{"compound": "Cu2NiO4Si", "space_group": "P2/m, no. 10", "system": "-0.8% uniaxial strain along [001]", "method": "HSE06", "longest Cu bond length in the first coordination shell [Å]": 1.852, "mean transverse strain ε_trans [%]": 0.279}
{"compound": "HgK2SSe3Si", "space_group": "Cm, no. 8", "method": "HSE06", "remark": "without LO-TO splitting", "maximum zone-center phonon frequency (no LO-TO splitting) [cm^-1]": 501}